[r²SCAN] ZrNiCuSi2 (I-4m2), uniaxial strain ε = -2.4% along [100]: length of lattice vector c = 9.995 Å, ρ = 6.525 g cm⁻³, mean nearest-neighbour distance = 2.399 Å, minimum distance from Si to its nearest neighbors = 2.280 Å, maximum distance from Si to its first-shell neighbors = 2.311 Å, mean strain normal to the load axis = 0.719 %
[r2SCAN+rVV10] CrF6 (R-3), external pressure of 2 GPa: ρ = 3.558 g cm⁻³, mean nearest-neighbour distance = 1.724 Å, minimum distance from Cr to its nearest neighbors = 1.724 Å, maximum distance from Cr to its first-shell neighbors = 1.724 Å
[r2SCAN+SOC] TaNb2W3 (P4/mmm): average DOS within approximately ±0.4 eV of the Fermi level = 0.726 states/eV per atom
[r²SCAN] Pd5Ge (C2/m): E_f = -0.28 eV/atom
[HSE] MgCu2SiSTe3 (Cm): calculated Eg = 1.78 eV
[SOGGA] MgPt2Co (C2/m): mean atomic volume = 13.8 Å³ per atom
[DFT-LDA] PdNiIn2 (Fm-3m): mean atomic volume = 15.5 Å³ per atom
[GGA-PBEsol] Pd3Cd (Pm-3m) (remark: without LO-TO splitting): highest phonon wavenumber at q = 0 (without LO–TO splitting) = 209 1/cm
[HSE] SrCaPtCu (F-43m): calculated Eg = 0.00 eV
[OFR2] RbNaCaH4 (I4mm): reciprocal of the direction-averaged inverse hole effective mass = 2.050 m_0
[MACE-MPA-0 (machine-learned potential)] Sc2HfLi (P4/mmm) (remark: without LO-TO splitting): highest phonon wavenumber at q = 0 (without LO–TO splitting) = 271 1/cm
[r2SCAN+D3(BJ)] BaAlCu2 (R3m), in the unit cell of BaMgCu2: calculated Eg = 0.00 eV